Computed values

NaTiNBr (R3m) by DFT (PBEsol) => Fermi-surface average of v<sub>F</sub> 1.606 10⁵ m/s, largest atomic spin magnetic moment 0.654 μ_B
AlCd<sub>2</sub> (I4/mmm), keeping the AlAu<sub>2</sub> lattice by PBE+SOC (remark: doubtful) => Fermi-surface average of v<sub>F</sub> 12.45 10⁵ m/s
Mn<sub>2</sub>STe (R-3m) by DFT (PBE) => Fermi-surface average of v<sub>F</sub> 2.376 10⁵ m/s, largest atomic spin magnetic moment 3.611 μ_B
InGaNSb (R3m), (0001) biaxial strain, ε = +2.4% by DFT (PBE) (remark: doubtful) => Fermi-surface average of v<sub>F</sub> 4.120 10⁵ m/s